First-principles data

formula; space group; theory; result; measured
RbCr₂OF₅; I4₁md, tetragonal; r²SCAN+U; volume 14.5 Å³/atom; -
cubic RbBH₄; F4̄3m, cubic; GGA-PBE; formation energy -0.40 eV/atom; RbBH4 (face-centred cubic, Fm-3m): formation enthalpy = -59 kcal/mol, or -0.426 eV/atom (298 K)